When Au4Cu (I4/mmm, tetragonal) is calculated with DFT (PBEsol), the lowest Γ-point phonon frequency excluding acoustic modes (imaginary reported as negative) is 49.17 cm-1.
We ran HSEsol on a neutral Al vacancy (next to 3 Co and 3 Cu) in Hf2CoCu3Al2 (P3m1) (32-atom cell) and found that its density of states within about 0.4 eV of the Fermi energy is 0.420 states/eV per atom.
We ran DFT (r2SCAN) on a MnRhPtAl(110) slab (F-43m, cubic) (8.6 Å thick film) and found that its magnetic moment is 1.12 μB per atom.
We ran hybrid DFT (HSE06) on the (110) surface of Si4C3Ge (Pmc21) (8.6 Å film) and found that its E_vac − E_VBM is 5.61 eV.
We ran optB88-vdW on Cd substituting for Mg in CaMgSn (Pnma) (25% Cd) and found that its density of states within about 0.4 eV of the Fermi energy is 0.200 states/eV per atom.
We ran DFT (r2SCAN) on a neutral Ge-site vacancy (VGe) (site 5 of 15) in SnGe15 (R3m, rhombohedral) (in the tin-rich limit, using a cell of 48 atoms) (remark: doubtful) and found that its formation energy E_f is 2.60 eV.
When a Ca3Ag2F8(100) slab (P2/m, monoclinic) (6.7 Å thick film) is calculated with DFT (PBEsol), the γ_surf is 0.32 J/m^2.
When a Ba2MgO3(001) slab (C2/c, monoclinic) (6.2 Å thick film) is calculated with DFT (r2SCAN), the E_vac − E_CBM is 1.26 eV.
When As substituting for Se (4-fold site) in LaSe2 (C2/m) (1 in 20) is calculated with TPSSh, the total magnetic moment per cell is 1 μ_B and the maximum spin magnetic moment on a single atom is 0.325 μ_B.
When NaAuO2 (Cmcm, orthorhombic) is calculated with r2SCAN+D4, the ΔE_f is -0.86 eV per atom.
When Ca2MgPAs (Cmc21, orthorhombic) is calculated with hybrid DFT (HSE06), the calculated max. energy gap near E_F is 2.054 eV and the calculated HOMO-LUMO gap is 2.054 eV.
We ran PBEsol+DMFT on Ta5VCN5 (P3m1, trigonal) and found that its maximum long-time d-shell magnetic moment in the paramagnetic phase is 0.065 μ_B and its largest equal-time local magnetic moment of any d shell is 1.689 μ_B.